First-principles data

HSE12s gives tetragonal PdNiGe [P4/nmm, No. 129] ((110) in-plane biaxial strain of -0.75%) a cell volume per atom of 13.2 Å3/atom.